Calculated properties

crystal, symmetry, case, functional, remark, result
amorphous SiOₓ (x = 1.75) containing one interstitial Mg atom, -, "charge +1 e, most stable site in each amorphous cell, cell-averaged", r2SCAN meta-GGA, this method missed its lab check; the glass is a bond-switching model, nearest-neighbor distance of Mg 2.12 Å
Nb (niobium metal), "Im3̄m, No. 229", "substitutional Mg (Nb site) at the 1/2⟨111⟩ dislocation of screw character, b = 1/2⟨111⟩, line direction ⟨111⟩, defect spacing of 8.5 Å along the line", DFT (PBEsol), -, "nearest-neighbor distance of Mg in the bulk 2.87 Å; q_Löwdin(Mg), bulk 1.16 e"